Within r2SCAN+rVV10, the etch step (*Ge)2(*GeI)GeI + HI(g) → (*Ge)2GeI2 + *GeHI (HI breaking the Ge-Ge dimer bond) on I-terminated Ge(100)-(2×1) (one I per dimer atom) (cell area 1.28 nm²) is found to have a Ge-I distance at the transition state (a bond that the reaction forms) of 3.12 Å, a Ge-H distance at the transition state (a bond that the reaction forms) of 1.78 Å, a I-H distance at the transition state (a bond that the reaction breaks) of 1.90 Å, a Ge-Ge distance at the transition state (a bond that the reaction breaks) of 2.99 Å and a lower bound on the transition state's imaginary frequency of 632 cm-1.